DFT results

1. TaSi2C3 (space group Cmc21), (110) surface, 14.8 Å film: r²SCAN+rVV10 density of states N(E) averaged over approximately E_F ± 0.2 eV 0.302 states/eV per atom